formula	symmetry	system	theory	remark	result
LaZnSi	P-6m2	(11-20) surface, 4.2 Å film	DFT (r2SCAN)	-	avg. NN distance r_NN 2.618 Å; z_max − z_min of the slab's atomic positions 2.392 Å; closest atom–atom distance 2.363 Å
HfSi2C3	Imm2	(100) surface, 6.4 Å film	hybrid DFT (HSE06)	-	avg. NN distance r_NN 1.878 Å; z_max − z_min of the slab's atomic positions 5.258 Å; closest atom–atom distance 1.801 Å
GaInLa2 (110)	P4/mmm, No. 123	film thickness 10.7 Å	DFT (r2SCAN)	-	avg. NN distance r_NN 3.277 Å; z_max − z_min of the slab's atomic positions 8.456 Å; closest atom–atom distance 3.192 Å
cementite-type Cr3C (001)	-	film thickness 6.7 Å	DFT (r2SCAN)	-	avg. NN distance r_NN 1.980 Å; z_max − z_min of the slab's atomic positions 5.204 Å; closest atom–atom distance 1.916 Å
GaFe5V4 (110)	P4/mmm, No. 123	film thickness 8.0 Å	DFT (r2SCAN)	doubtful	avg. NN distance r_NN 2.463 Å; z_max − z_min of the slab's atomic positions 7.227 Å; closest atom–atom distance 2.348 Å
GaZn2Rh (010)	P2_1/m, No. 11	film thickness 8.3 Å	DFT (r2SCAN)	-	avg. NN distance r_NN 2.528 Å; z_max − z_min of the slab's atomic positions 6.761 Å; closest atom–atom distance 2.383 Å
CuPt4 (10-11)	R-3m, No. 166	film thickness 7.1 Å	DFT (r2SCAN)	-	avg. NN distance r_NN 2.609 Å; z_max − z_min of the slab's atomic positions 6.442 Å; closest atom–atom distance 2.553 Å
RhIr2	-	(001)-cut slab, t ≈ 11 Å, outermost Rh atoms replaced with Au	DFT (PBEsol)	-	avg. NN distance r_NN 2.668 Å; thickness d from the bottommost to the topmost atom 9.943 Å; nearest-neighbour separation between a substitutional atom and the host film 2.712 Å